Calculated properties

1. α-quartz silica [P3221], Al atom occupying a Si lattice site complexed with a S atom occupying an O lattice site, C1 geometry, q = +1: PBEsol at r2SCAN's lattice (remark: the structure may be metastable in r2SCAN) mean separation of the defect's aluminum atom from 2 neighbouring oxygen atoms 1.697 Å